Computed values

[r²SCAN] Ir4In3Pb3 [P2/c], superlattice with 2/2 periodicity: mean nearest-neighbour (NN) distance of indium for a coordination number of 6 = 2.839 Å, mean nearest-neighbour (NN) distance of lead for a coordination number of 6 = 2.894 Å